DFT results

* amorphous InGaZnO4 of low density (4.75 g/cm³), Ga atom (bonded to 4 O; 2.87 Å from the defect) at interstitial H (charge +1; as a hydroxyl; nearest metals Ga at 2.6 Å, In at 2.8 Å, Ga at 2.9 Å, Zn at 3.0 Å and Zn at 3.4 Å): r²SCAN (remark: such values missed their lab check; a learned potential made the glass) quadrupole coupling C_Q of ⁷¹Ga 20.0 MHz, field-gradient asymmetry η 0.73